Simulation summary

[GW (G0W0 from HSE06)] strontium aluminum niobate (Fm3̄m): optical absorption threshold at 10 per micron = 6.024 eV, reflectance (589 nm) = 11.08 %, index of refraction n for 589 nm light = 1.998, imaginary part of the refractive index at 589 nm = 0.000, index of refraction n for 193 nm light = 3.111, imaginary part of the refractive index at 193 nm = 0.569
[rMGGAC] barium gold thallium oxide Ba₂AuTlO₄ (P4/mmm), on the lattice of Ba2AuInO4: optical absorption threshold at 10 per micron = 3.384 eV, reflectance (589 nm) = 16.01 %, index of refraction n for 589 nm light = 2.334, imaginary part of the refractive index at 589 nm = 0.019, index of refraction n for 193 nm light = 1.838, imaginary part of the refractive index at 193 nm = 0.965
[mTASK] barium tin sulfide BaSn₂S₃ (I4/mmm): optical absorption threshold at 10 per micron = 1.956 eV, reflectance (589 nm) = 34.44 %, index of refraction n for 589 nm light = 3.718, imaginary part of the refractive index at 589 nm = 0.651, index of refraction n for 193 nm light = 1.221, imaginary part of the refractive index at 193 nm = 1.293
[TASK] KNaRb2Se2 (P4mm): optical absorption threshold at 10 per micron = 4.990 eV, reflectance (589 nm) = 6.779 %, index of refraction n for 589 nm light = 1.704, imaginary part of the refractive index at 589 nm = 0.000, index of refraction n for 193 nm light = 2.079, imaginary part of the refractive index at 193 nm = 0.708
[r²SCAN] Cl2 Cs1 F2 In1 (P4/mmm): optical absorption threshold at 10 per micron = 5.748 eV, reflectance (589 nm) = 6.103 %, index of refraction n for 589 nm light = 1.656, imaginary part of the refractive index at 589 nm = 0.000, index of refraction n for 193 nm light = 1.891, imaginary part of the refractive index at 193 nm = 0.335
[r²SCAN] B5 N3 P2 (Imm2): optical absorption threshold at 10 per micron = 3.966 eV, reflectance (589 nm) = 21.99 %, index of refraction n for 589 nm light = 2.766, imaginary part of the refractive index at 589 nm = 0.006, index of refraction n for 193 nm light = 3.300, imaginary part of the refractive index at 193 nm = 1.188
[r²SCAN] Cl1 Se1 Y1 (F4̄3m), on the lattice of LaSeCl: optical absorption threshold at 10 per micron = 3.428 eV, reflectance (589 nm) = 18.29 %, index of refraction n for 589 nm light = 2.494, imaginary part of the refractive index at 589 nm = 0.000, index of refraction n for 193 nm light = 1.745, imaginary part of the refractive index at 193 nm = 1.159
[r²SCAN] lithium mercury telluride Li₂HgTe₂ (I4/mmm): optical absorption threshold at 10 per micron = 2.631 eV, reflectance (589 nm) = 24.08 %, index of refraction n for 589 nm light = 2.912, imaginary part of the refractive index at 589 nm = 0.197, index of refraction n for 193 nm light = 1.468, imaginary part of the refractive index at 193 nm = 1.996